Computed values

PBE+D3(BJ) gives Ir2Se3Te (space group P3m1, No. 156) a density of states within about 0.2 eV of the Fermi level of 0.720 states/eV per atom.
DFT-LDA gives Cd2SrSb2 (space group P-3m1, No. 164) a density of states within about 0.2 eV of the Fermi level of 0.040 states/eV per atom.